{"compound": "Pb2CdI6", "space_group": "P-31m", "method": "DFT (r2SCAN)", "optical dielectric constant calculated with r2SCAN": 5.34}
{"compound": "SrCu2SiSe4", "space_group": "Ama2, orthorhombic", "method": "DFT (r2SCAN)", "optical dielectric constant calculated with r2SCAN": 7.01}
{"compound": "cubic mercuric fluoride", "method": "DFT (r2SCAN)", "optical dielectric constant calculated with r2SCAN": 3.40}
{"compound": "BiICl2", "space_group": "C2/m, monoclinic", "method": "DFT (r2SCAN)", "optical dielectric constant calculated with r2SCAN": 4.56}
{"compound": "2H-cadmium iodide", "space_group": "P-3m1, trigonal", "lab value": "CdI2 (phase not stated): electronic permittivity = 4.3 (along c, infrared reflectivity)", "method": "DFT (r2SCAN)", "optical dielectric constant calculated with r2SCAN": 4.73}
{"compound": "CaHgO2 (calcium mercury oxide)", "space_group": "R-3m, rhombohedral", "method": "DFT (r2SCAN)", "optical dielectric constant calculated with r2SCAN": 3.96}
{"compound": "Tl2SiSe3", "space_group": "P-1", "method": "DFT (r2SCAN)", "optical dielectric constant calculated with r2SCAN": 7.51}
{"compound": "beta-magnesium chloride", "method": "DFT (r2SCAN)", "optical dielectric constant calculated with r2SCAN": 2.76}
{"compound": "BaLa2O2F4", "space_group": "P-3m1, trigonal", "method": "DFT (r2SCAN)", "optical dielectric constant calculated with r2SCAN": 2.99}
{"compound": "TlVO2(TeO3)", "space_group": "Pna21, orthorhombic", "method": "DFT (r2SCAN)", "optical dielectric constant calculated with r2SCAN": 5.04}
{"compound": "CuScSe2 (copper scandium selenide)", "space_group": "P3m1, trigonal", "method": "DFT (r2SCAN)", "optical dielectric constant calculated with r2SCAN": 10.57}
{"compound": "Cu2Al2SeS3", "space_group": "C2, monoclinic", "method": "DFT (r2SCAN)", "optical dielectric constant calculated with r2SCAN": 6.21}
{"compound": "CsBi2F7", "space_group": "Pmmn", "method": "DFT (r2SCAN)", "optical dielectric constant calculated with r2SCAN": 2.68}
{"compound": "cesium hexafluoroplatinate(IV)", "space_group": "Fm-3m, cubic", "method": "DFT (r2SCAN)", "optical dielectric constant calculated with r2SCAN": 2.24}
{"compound": "cubic perovskite cesium magnesium chloride", "method": "DFT (r2SCAN)", "optical dielectric constant calculated with r2SCAN": 2.89}
{"compound": "Hg(BF4)F", "space_group": "C2/c, monoclinic", "method": "DFT (r2SCAN)", "optical dielectric constant calculated with r2SCAN": 2.17}